First-principles data

At the r2SCAN meta-GGA level, crystalline Al3Tc on amorphous ZrO2 with 2 O/nm² between them (remark: a learned potential made the glass) shows a work function of the parted electrode of 4.319 eV and a unrelaxed work of separation of 2.652 J/m².